Simulation summary

formula  symmetry  system  functional  remark  workfunction [eV]
Sc<sub>2</sub>BiS(11-20) slab  R-3m, #166  slab thickness = 5.7 Å  r2SCAN+SOC  -  3.80
IrCo(10-11) slab  R-3m, #166  slab thickness = 4.5 Å  DFT-PBEsol  -  5.28
Pd<sub>2</sub>Ni  -  (001) thin film, around 12 Å thick, {110} surface in the parent cubic setting, substitutional Pt on the outermost Pd sites  hybrid DFT (HSE06)  -  4.88
Ta<sub>2</sub>Al(101) slab  I4/mcm, #140  slab thickness = 13.9 Å  DFT (r2SCAN)  -  4.15
Ta2CSeTe  P3m1  sheet, 1 layer  rev-vdW-DF2  doubtful  5.16
TaRh<sub>2</sub>Zn(100) slab  I4/mmm, #139  slab thickness = 10.2 Å  BLYP  -  4.32
CaAg<sub>3</sub>In(100) slab  I4mm, #107  slab thickness = 6.2 Å  hybrid DFT (HSE06)  -  3.34
Mg<sub>4</sub>PdAu<sub>2</sub>  -  (0001) thin film, slab thickness of about 15 Å, indexed in the ordered cell, Mg atoms nearest the surface replaced with Cd  rev-vdW-DF2  -  4.30
ZnAl(110) slab  P4/mmm, #123  slab thickness = 11.9 Å  DFT (r2SCAN)  -  4.53
BaMgAu2Zn  I-4m2  (100) surface, 4.3 Å film  DFT (r2SCAN)  -  2.80
BaRh<sub>2</sub>In(10-10) slab  R-3m, #166  slab thickness = 8.0 Å  DFT (r2SCAN)  -  3.31
FeAlGe(001) slab  P4/nmm, #129  slab thickness = 10.9 Å  HISS  -  3.99